Computed values

Q: What does HSE06 ΔSCF on r2SCAN geometries give for Ga on Ti's site next to a vacancy of O in rutile TiO2 in P42/mnm (charge +1, atom: Ga with 5 O at 1.86 to 1.97 Å, part of the defect) (remark: such values missed their lab check, which had only other elements)?
A: The Ga 2p BE shift referenced to the gallium-on-titanium defect with charge -1 is 0.32 eV.